First-principles data

Compound & Space group & Case & Functional & Remark & Result \\
\hline
tetragonal Au$_3$Ga$_4$Sr$_2$Zn & #115 & point defect Vac$_\text{Sr}^{0}$, 40-atom cell & GGA-PBEsol & - & density of states within about 0.4 eV of the Fermi level 0.469 states/eV per atom \\
hexagonal MoN$_2$Ta & #187 & (11$\bar{2}$0) surface plane, 4.3 Å film & HSE & - & computed band gap 0.00 eV \\
tetragonal AsBaCdF & #129 & (100) surface plane, 13.1 Å film & r²SCAN & doubtful: it includes the strain energy of another functional's geometry & surface energy 0.70 J/m² \\
MgZr5Zn4 & P4/mmm & - & PET-OMAD-S (machine-learned potential) & - & volume 18.5 Å³ per atom \\